First-principles data

crystal	case	method	remark	stable charge state throughout the Si band gap [e]
a regular Si-Si bond near the interface of SiO2 on Si(001) (model 3)	1.6 Å into the Si from interface 1	HISS	one site in one model; shallow levels aren't counted	0.00
a Si dangling bond (backed by two N and one O) near the interface of Si4O5N2 on Si(001)	4.1 Å into the amorphous Si4O5N2 from interface 1	TASK	one site in one model; shallow levels aren't counted	0.00